monoclinic ZrO$_2$, Mg$_\text{Zr}$ defect, overall spin moment 1 μB when the defect charge is +1, 0 μB when it is 0
functional: HISS + one-dimensional multiphonon theory with HSE06 coupling
remark: the same atoms are lower as another defect; the carrier changes its orbital on the way; the host also self-traps holes; from an extrapolated curve; near or past the s-wave limit, so it only shows fast capture; such values missed their lab check badly, and real capture can be far faster
direct NMP hole capture cross section, 300 K, charge state 0: 2.1e-14 cm²

P-on-Si substitution at the tetragonal-MoSi$_2$(110)/TiN(001) coincidence interface, solute coverage 1 atom per 1.06 nm², 6:12 coincidence cell, 1.7° rotation, TiN strained 2.7% and -3.8%
functional: RPBE
remark: the same calculation in r2SCAN missed its lab check; an idealized interface, with no sites tried inside the TiN
ΔW$_{sep}$ per solute atom (Rice-Wang), solute on the MoSi$_2$ fracture surface, negative for embrittlement: 0.18 eV